formula, symmetry, theory, formation energy [eV/atom]
monoclinic C9S, No. 12, r2SCAN+rVV10, 0.1
orthorhombic ZnGaAlAs2Se, No. 31, HSE06 hybrid DFT, -0.6